DFT results

GeTe3I2 in R-3m by rev-vdW-DF2 => formation enthalpy -0.12 eV atom⁻¹
NbCo2P3 in P-6m2 by DFT (r2SCAN) => atomic volume 13.1 Å³/atom